Simulation summary

With r²SCAN, we obtain for rock salt AlN with Be on 25% of the cation sites and Zr on 25% of the cation sites (stress-free, one quasi-random Al24Be12Zr12N48 cell) (remark: the same calculation in HSE06 missed its lab check) a calculated band-gap energy (counting any defect levels) of 2.11 eV.
With HSE06 on r2SCAN+rVV10 geometries, we obtain for anion-doped polar o-HfO2 with 3.12% of the anion sites occupied by N and 1.56% of the O sites vacant as charge compensation ((111) film at 0% biaxial strain, Hf32O61N2 cell, uniform polarization reversal with oxygen crossing the cation planes, through Pbcm) a calculated band-gap energy (at the transition state) of 4.15 eV.
With LDA, we obtain for NaTaO3 perovskite ((001) film at +2% biaxial strain, space group Amm2) (remark: not checked against measurements; its symmetry isn't settled) a calculated band-gap energy of 2.42 eV.
Calculations on a 6-layer stack of BN in Ab Bc Ca Ab Bc Ab stacking (sites lettered from the bottom, anions in capitals) with HSE06 on r2SCAN+rVV10 geometries (remark: not checked against measurements) yield a calculated band-gap energy of 5.25 eV.
With r²SCAN, we obtain for polar orthorhombic (Pca21) ZrO2 (clamped to the polar phase's (101) plane at 0% biaxial strain, in its own lowest orientation) (remark: not checked against measurements) a calculated band-gap energy of 4.40 eV.
With HSE06 on r2SCAN+rVV10 geometries, we obtain for perovskite BaZrO3 with 1 Zr replaced by Ce in a supercell of 8 formula units (stress-free, space group R-3) (remark: not checked against measurements) a calculated band-gap energy of 4.51 eV.
With HSE06 on r2SCAN+rVV10 geometries, we obtain for sphalerite-structure GaN:(Li,Ta) with 8.33 at.% Li and 8.33 at.% Ta relative to all cations (stress-free, one quasi-random Ga40Li4Ta4N48 cell) (remark: this method missed its lab check) a calculated band-gap energy (counting any defect levels) of 1.99 eV.
With HSE06 on r2SCAN+rVV10 geometries, we obtain for monoclinic (P21/c) Hf0.5Zr0.5O2 with Al on 6.25% of the cation sites and W on 3.12% of the cation sites (stress-free, one quasi-random Zr15Hf14Al2WO64 cell) (remark: not checked against measurements) a calculated band-gap energy (counting any defect levels) of 3.87 eV.
Calculations on zinc blende GaN with P on 4.17% of the anion sites (stress-free, Ga48P2N46 cell) with HSE06 on r2SCAN+rVV10 geometries (remark: this method missed its lab check) yield a calculated band-gap energy (counting any defect levels) of 2.69 eV.
Calculations on wurtzite AlN co-doped with Zn (8.33% of cation sites) and Sn (8.33% of cation sites) (stress-free, one quasi-random Al40Zn4Sn4N48 cell) with HSE06 on r2SCAN+rVV10 geometries (remark: this method missed its lab check) yield a calculated band-gap energy (counting any defect levels) of 3.51 eV.
With HSE06 on r2SCAN+rVV10 geometries, we obtain for polar orthorhombic (Pca21) Hf0.5Zr0.5O2 with Be on 3.12% of the cation sites and compensating vacancies on 1.56% of the O sites ((001) film at -2% biaxial strain, one quasi-random Zr16Hf15BeO63 cell, uniform polarization reversal through the tetragonal structure) a calculated band-gap energy (at the transition state) of 5.71 eV.